Calculated properties

r²SCAN+SOC run on MgY₃Ag₄ [P4/mmm, No. 123], neutral vacancy on the silver sublattice, 32-atom cell, μ_i = μ_i(pure element) (remark: doubtful: it includes the strain energy of another functional's geometry) finished: E_f = 1.2 eV
AM05 run on NaLi₂Lu₃Rh₃Sb₃ [Imm2, No. 44] (remark: doubtful: it includes the strain energy of another functional's geometry) finished: mixing energy relative to LiLuRhSb and NaLuRhSb in the F-43m structure = 5.319 meV/atom
r²SCAN+SOC run on Pd₂Ag₅ [C2/m, No. 12], neutral vacancy on the palladium sublattice, 28-atom cell, Ag-rich growth conditions (remark: doubtful: it includes the strain energy of another functional's geometry) finished: E_f = 0.8 eV
GGA-PBEsol run on Pr₂CuO₄(100) surface [I4/mmm, No. 139], 3.9-Å-thick slab finished: mean distance to the closest neighbouring atom = 2.097 angstrom, geometric slab thickness excluding atomic radii = 2.179 angstrom, shortest interatomic distance = 1.958 angstrom